Simulation summary

Q: What does DFT-r2SCAN give for an O atom (bonded to 1 In, 1 Ga and 2 Zn; 3.16 Å from the defect) at interstitial H (charge +1; as a hydroxyl; nearest metals Ga at 2.4 Å, Ga at 2.5 Å, Zn at 2.7 Å, Ga at 3.0 Å and Ga at 3.1 Å) in amorphous InGaZnO4 (remark: such values missed their lab check; a learned potential made the glass)?
A: The ¹⁷O NMR quadrupolar coupling parameter C_Q is 2.74 MHz and the η_Q is 0.07.